crystal & system & theory & Bader charge on Li [e] & Q$_{Bader}$(ligands, total) [e] & Li atom outward displacement [Å] & shortest bond distance from the Li atom to the surface [Å] & number of remaining Li–surface bonds \\
\hline
LiF (100) surface & top Li atom (originally bonded to 5 F) carrying 1 acnac (the surface has 1 F fewer; acnac = 4-iminopent-2-en-2-olate), 1.18 nm² cell & r2SCAN+rVV10 & 0.91 & -0.91 & 0.46 & 2.03 & 4 \\